DFT results

Task: estimate the PBEsol+DMFT result for Nb3Hg2 (space group I4/mmm).
Answer: max. long-lived d moment (PM state) 0.104 Bohr magnetons, largest instantaneous d-shell magnetic moment 1.775 Bohr magnetons and quasiparticle mass renormalisation 1.111

Q: What does PBEsol+DMFT give for NiWP2 (space group P6_3/mmc)?
A: The max. long-lived d moment (PM state) is 0.030 Bohr magnetons, the largest instantaneous d-shell magnetic moment is 0.997 Bohr magnetons and the quasiparticle mass renormalisation is 1.084.